Calculated properties

- β-zirconium nitride iodide: r2SCAN shifted to the HSE06 gap + spin-orbit coupling ordinary refractive index at 589 nm 2.81, refractive index n in the crystallographic c direction at λ = 589 nm 2.79
- SrCu4P2 [R-3m, No. 166]: r2SCAN 11 component of the elastic stiffness tensor in Voigt notation 181 GPa, 12 component of the elastic stiffness tensor in Voigt notation 76.5 GPa, 13 component of the elastic stiffness tensor in Voigt notation 53.0 GPa, 33 component of the elastic stiffness tensor in Voigt notation 154 GPa, 44 component of the elastic stiffness tensor in Voigt notation 29.5 GPa, 14 component of the elastic stiffness tensor in Voigt notation 31.1 GPa
- LaY2Mg [P4/mmm]: r2SCAN unscreened Drude plasma frequency ħω_p 3.07 eV, smallest principal Drude plasma energy ħω_p 1.17 eV, first (lowest) plasmon energy 10.77 eV, localized surface plasmon resonance quality factor −ε_1/ε_2 at 633 nm 0.00, solar absorptivity of the opaque material 41 %, light transmittance τ_v of a 10 nm layer 22 %
- LaBiCu2O2S2 [P4mm, No. 99]: r2SCAN electron effective mass for density of states calculations 0.36 m0, effective DOS N_c (T = 300 K) 5.5e+18 per cm³, energy separation between the two lowest conduction bands 0.95 eV, hole effective mass m_h* 2.2 m0, valence band DOS mass 5.4 m0, effective density of states in the valence band at 300 K 3.1e+20 per cm³